Calculated properties

rhombohedral ordered Mg0.25Zn0.75S0.5Se0.5 (R3m), -0.5% uniaxial strain along [0001] | DFT-r2SCAN | cell volume per atom: 21.9 Å^3/atom
In2SnS (I-42d), +1.5% uniaxial strain along [110] | DFT-PBEsol (remark: without LO-TO splitting) | highest Γ-point phonon frequency: 226 cm^-1
orthorhombic Y-Pd-Cd-Al compound Y2PdCdAl4 (Amm2) | PBEsol+DMFT | max. long-lived d moment (PM state): 0.013 μB | largest instantaneous d-shell moment m_inst: 0.749 μB | quasiparticle mass enhancement: 1.002
rhombohedral ordered In0.2Al0.8As0.8Sb0.2 (R3m) | DFT-HSE06 (remark: doubtful: it includes the strain energy of another functional's geometry) | formation energy from the elements: -0.49 eV/atom